* H-saturated 4H-SiC(000-1) in which each topmost C carries one H, recoil ejection of Si from the surface, individual trajectory of silicon recoiling perpendicularly outward from 1.70 Å below the slab's highest atom, initial kinetic energy 17.81 eV, 4 Si–C bonds to the surface, 0 K, 0.98 nm² cell: r2SCAN molecular dynamics force on Si at 54.55 fs (positive back toward the surface) 2.52 eV/Å, force on Si at 78.99 fs (positive back toward the surface) 0.07 eV/Å, force on Si at 111.68 fs (positive back toward the surface) 0.25 eV/Å
* oxygen-modified β-Si<sub>3</sub>N<sub>4</sub>(10-10) (formerly bare, 2 N substituted by 3 O, 3.0 per nm²), recoil ejection of Si from the surface, kick along the outward normal to Si, 2 Si-N and 2 Si-O bonds to the surface, 0.88 Å below the highest atom, 1.32 nm² cell at 0 K, one trajectory at 21.42 eV recoil: r2SCAN molecular dynamics force on Si at 4.55 fs (positive back toward the surface) 9.68 eV/Å, force on Si at 9.68 fs (positive back toward the surface) 1.80 eV/Å, force on Si at 14.29 fs (positive back toward the surface) 4.01 eV/Å, force on Si at 20.15 fs (positive back toward the surface) 3.74 eV/Å, force on Si at 26.53 fs (positive back toward the surface) 5.53 eV/Å, force on Si at 32.64 fs (positive back toward the surface) 5.35 eV/Å